DFT results

compound; case; functional; remark; result
gaseous SiOFBr; name: bromofluorooxosilicon; ωB97M-V//ωB97X-D3(BJ); -; "vertical ionization potential 11.41 eV; ionization energy (adiabatic) 10.86 eV"
H loss from adsorbed cyclopentadienyl to give cyclo[CCHCHCHCH]* and H* on Si-terminated NiSi2(111); -; optB88-vdW//rev-vdW-DF2; not checked against measurements; reaction energy E_rxn, non-interacting separate adsorbates 0.13 eV
atomic Si adsorbed on Ni/Si-terminated NiSi(111) precovered with 7.8 O per nm²; lateral cell area: 1.16 nm²; rev-vdW-DF2; "the surface itself rearranges; the layer rearranges into a lower form than its reference; the layer has a lower arrangement that the search missed; the search may have missed a lower arrangement of the layer"; "net Bader charge of the adsorbate 0.19 e; change in surface work function after adsorption -0.09 eV; largest harmonic frequency of the adsorbed species 356 cm^-1"
hydrogen-terminated silicon (111) surface (one H per topmost atom) after replacing 5.2 hydrogen atoms per square nanometer with fluorine; recoil ejection of F from the surface, outermost F coordinated to 1 Si of the surface, kicked straight out along the normal, lateral cell area 1.15 nm², 0 K; r²SCAN molecular dynamics; this method missed its lab check on differences between elements' cohesive energies; "recoil energy threshold 6.59 eV; threshold recoil energy / frozen-atom removal energy 1.14"
amorphous Si4O5N2; reaction Si-O + HF → Si-F + H-O of one molecule with one Si-O bond, at one 1.64 Å bond picked for a low transition state, with the attacked Si bonded to 3 O and 1 N, and the leaving O to 2 Si at an angle of 125° to the bond, with the molecule beside it, before it reacts; r²SCAN+rVV10; a learned potential made the glass; "net atomic charge on the attacked Si (Bader) 3.24 e; Bader charge q(O) of the leaving atom -1.62 e; QTAIM charge of the molecule's F atom -0.81 e; QTAIM charge of the transferred H atom 0.74 e"
gaseous Sc(MeCp); name: (methylcyclopentadienyl)scandium; binary-encounter-Bethe (BEB) theory on Hartree-Fock orbitals with an ωB97M-V threshold; "not checked against measurements; Hartree-Fock's electronic state may differ from DFT's"; "total electron ionization cross section at 50 eV 17.8 Å²; total electron ionization cross section at 70 eV 18.2 Å²; total electron ionization cross section at 100 eV 17.3 Å²; total electron ionization cross section at 200 eV 13.5 Å²; total electron ionization cross section at 500 eV 7.81 Å²; total electron ionization cross section at 1000 eV 4.72 Å²"
yttrium-doped wurtzite GaN (8.33% of cation sites); (0001) film, equibiaxial strain +3%, one SQS realization, cell contents Ga44Y4N48; r²SCAN+rVV10; not checked against measurements; c-axis longitudinal speed of sound under open-circuit conditions 7.34 km/s
gas-phase reaction InMe2(StBu) → InMe2(SH) + Me2C=CH2; -; CCSD(T)//PBE0-D3(BJ); not checked against measurements; ΔH‡_298K for a single step 248.5 kJ/mol
amorphous InGaZnO4 (a-InGaZnO4); "O atom (bonded to 3 In and 1 Zn; 2.81 Å from the defect) at an O vacancy holding two H (charge 0; as two H on metals; the missing O was bonded to 3 In and 1 Zn; nearest metals In at 1.8 Å, Zn at 2.0 Å, In at 2.2 Å, In at 2.6 Å and Ga at 3.5 Å)"; r2SCAN; "such values missed their lab check; a learned potential made the glass; includes a lasting rearrangement of the glass; the sign means little, as η is near 1"; "¹⁷O quadrupolar coupling constant C_Q 2.26 MHz; asymmetry parameter η of the electric field gradient tensor 0.98"
adsorbed Si3H8 on Si–Ti-terminated C54-TiSi2(131) (lattice constants ordered a < b < c); -; r²SCAN+rVV10//rev-vdW-DF2; the same calculation in rev-vdW-DF2 missed its lab check on binding energies; "Gibbs adsorption energy within the harmonic approximation at 200 °C and 10 Pa -0.97 eV; Gibbs adsorption energy within the harmonic approximation at 300 °C and 10 Pa -0.65 eV; Gibbs adsorption energy within the harmonic approximation at 400 °C and 10 Pa -0.33 eV"
the aqueous cleavage of the Si-N bond of Si(NH2)2F-NHSiH3 (a cluster model of silicon nitride) by acid hydrolysis with H3O⁺; 3 further explicit waters, etchant at 1 mol/L, associative path; ωB97M-V/C-PCM//B3LYP-D4; "this method missed its lab check; probably overstates the barrier, as another protonated group would leave first; ωB97M-V's Si-N barriers are far below those from measured etch rates"; "largest free energy barrier at 25 °C measured from the reactants or any preceding minimum 41.3 kJ/mol; common logarithm of the transition-state theory (TST) rate per bond per second in 1 molar etchant at 25 °C 5.6"
single Sb-for-Al substitution in the terminating Al plane of Al3Ta(110); -; r²SCAN+rVV10 on rescaled rev-vdW-DF2 geometries; the same calculation in rev-vdW-DF2 missed its lab check on pure metals; "E_form(Sb_Al) with respect to SbH3(g) − 3/2 H2(g) and solid Al -1.75 eV; solute segregation energy (zero at the corresponding site 5.3 Å deep, negative where this site is more stable) -1.88 eV"
β-Si3N4; germanium-on-nitrogen substitution, charge 0, spin 1/2, on the N site with 3 Si at a mean 1.73 Å, about C3h symmetry, nucleus: Si with 4 N at 1.71 to 1.74 Å, 4.4 Å from the atom with the most spin, mean of 6 alike; PBEsol on HSE06 geometries; "this charge is never the stable one; the isotropic part lacks core polarization"; "Fermi-contact hyperfine coupling a for silicon-29 -4.97 MHz; axial component b of the ²⁹Si hyperfine tensor (A∥ = a + 2b) -0.52 MHz"
Mo3 adsorbed on CH3-terminated α-cristobalite SiO2(101) (4.9 Si-CH3/nm²); not reacted with the substrate; rev-vdW-DF2; "the same calculation in r2SCAN+rVV10 missed its lab check; rests on an intact structure that is metastable against reacting with the surface"; energy of the heaped or upright form less the flat-lying form -0.20 eV
2H-MoSe2; chlorine-on-selenium substitution; DD-RSH-CAM; "a charge may not be stable; this method missed its lab check"; minimum stable charge state -1 e
AlN; molybdenum-on-aluminum substitution; r2SCAN; this charge state isn't settled; Bader charge on Mo for defect charge state q = 0 1.53 e
gas-phase reaction [PbCl2]2 → 2 PbCl2; -; a collision-limit estimate on ωB97M-V//PBE0-D3(BJ); not checked against measurements; "log10 of the upper-bound first-order rate constant (s⁻¹) in the high-pressure limit at 200 °C 4.1; log10 of the upper-bound first-order rate constant (s⁻¹) in the high-pressure limit at 300 °C 6.7; log10 of the upper-bound first-order rate constant (s⁻¹) in the high-pressure limit at 400 °C 8.4"
otherwise clean Si(001)-2×1; reaction Cl* + H* → HCl(g) (recombinative desorption) at neighbouring atoms of two dimers in one row (Ge-Cl and Ge-H), 2.36 nm² cell; r²SCAN+rVV10; a state with two lone dangling bonds may have a lower, spin-polarized form; difference in zero-point energy between the separated products and the reactant state (products minus reactant) -0.07 eV
OH on Si-terminated tetragonal MoSi2(112) in the presence of preadsorbed oxygen (14.5 × 10¹⁴ atoms/cm²); lateral cell area: 1.24 nm²; rev-vdW-DF2; "the surface itself rearranges; the layer rearranges into a lower form than its reference; the layer has a lower arrangement that the search missed; may include a further rebuilding of the surface"; "net Bader charge of the adsorbate -0.79 e; change in surface work function after adsorption -0.08 eV; largest harmonic frequency of the adsorbed species 3707 cm^-1"
non-crystalline Ta2O5; one H2O molecule, passing through a ring of 6 Ta and 6 O at one periodic cell's bottleneck, centred 0.98 Å from the nearest atom of the undisturbed structure, closest contact 1.75 Å between H of the gas and O of the glass; transition-state theory on r²SCAN+rVV10; "not checked against measurements; a learned potential made the glass; bonds of the glass change; for the intact gas, which may also react with the glass; a lower path may be missing; the top is approximate, as no saddle converged; uncertain by an order of magnitude or more; a real film may be far more permeable"; "log10 permeability coefficient (mol m⁻¹ s⁻¹ Pa⁻¹) for that cell at 200 °C, dilute gas -22.7; log10 permeability coefficient (mol m⁻¹ s⁻¹ Pa⁻¹) for that cell at 400 °C, dilute gas -20.6"
surface reaction TaCl5* + SiI3* ⟶ TaCl4* + SiClI3* on the Si-terminated TaSi2(10-12) slab; -; optB88-vdW//rev-vdW-DF2; this method puts whole depositions too far uphill; reaction energy E_rxn, non-interacting separate adsorbates 0.95 eV
gas-phase reaction SiBrCl3 → SiBrCl2 + Cl; -; a collision-limit estimate on CCSD(T)//PBE0-D3(BJ) with Lindemann falloff; not checked against measurements; log10 of the upper-bound rate coefficient in s⁻¹ (300 °C, 100 Pa N2 buffer gas) -23.8
the aqueous cleavage of the Si-O bond of Si(OH)3-OH by HF; 3 further explicit waters, etchant at 1 mol/L, an alternative to the lowest path found, associative path; r²SCAN-D4/SMD//B3LYP-D4; this method missed its lab check; largest free energy barrier at 25 °C measured from the reactants or any preceding minimum 59.6 kJ/mol
TiCl4 adsorbed on fluorinated MgO(111), with 13.1 bridging F per nm²; molecularly adsorbed at 1.09 per nm²; r²SCAN+rVV10; -; "minimum non-bonding separation of adsorbate Ti from surface F 3.57 Å; largest Δd(Ti-Cl) on adsorption 0.002 Å"
bare (110)-oriented molybdenum surface; Pt atom (bonded to 3 C, and to 3 Mo of the surface) of intact adsorbed Pt(MeCp)Me3, adsorbate coverage of 0.89 per nm²; r²SCAN on r²SCAN+rVV10 geometries; partly dissociated, with a bond stretched by over 18%; "ground-state QTAIM charge of Pt -0.16 e; Bader charge on Pt in the core-hole state, including the charge of the hole -0.10 e; change in adsorbate Bader electron population from the ground state to the core-hole state (overestimates electron transfer) 0.83"
Zn-Zr co-doped wurtzite AlN with 8.33% Zn and 8.33% Zr on the cation sites; (0001) film, equibiaxial strain -1%, one SQS realization, cell contents Al40Zn4Zr4N48; r2SCAN; not checked against measurements; "a-axis lattice parameter 3.137 Å; lattice parameter c 5.055 Å"
hafnium–iridium neutral-atom pair in isolation; lowest electronic state found, classical scattering, repulsive part of the potential, vs. center-of-mass energy; scalar-relativistic PBE0; not checked against measurements; "transport cross section at 100 eV 5.01 Å²; transport cross section at 300 eV 3.47 Å²; transport cross section at 1000 eV 2.13 Å²; transport cross section at 3000 eV 1.27 Å²"
reaction IrF* → Ir* + F* on Ir(211) precovered with 7.3 CO per nm²; lateral cell area: 1.09 nm²; r²SCAN+rVV10//rev-vdW-DF2; "the same calculation in rev-vdW-DF2 missed its lab check on clean surfaces' barriers; the layer rearranges into a lower form than its reference; the layer has a lower arrangement that the search missed"; E_TS − E(separately adsorbed products) 0.19 eV
clean (110) surface of RuAl; "surface Al atom (bonded to 6 Ru and 3 Al, and to O of the adsorbate; level with the adsorbate-free surface's top heavy atom) beside intact adsorbed OH, adsorbate coverage of 1.00 per nm²"; PBEsol ΔSCF on r²SCAN+rVV10 geometries; "its lab check passed, but had no case like this; its calibration, in a metal, may not carry over"; binding energy of the Al 2p3/2 photoemission line (zero at the Fermi level, calibrated using one measured line) 72.35 eV
solid C8H24GeN4O4 (SMILES CN(C)[O][Ge]([O]N(C)C)([O]N(C)C)[O]N(C)C); molecular crystal, SG P-1, 2 f.u./primitive cell; rev-vdW-DF2; -; D_calc 1.418 g/cm3
CHC* + O* → C2* + OH* on Ru(10-11); -; optB88-vdW//rev-vdW-DF2; not checked against measurements; reaction energy E_rxn, non-interacting separate adsorbates 1.02 eV
rutile TiO2; tin-on-titanium substitution; r²SCAN with HSE06 band edges; a further charge may be stable; stable dopant charge state q (the only one) 0.00 e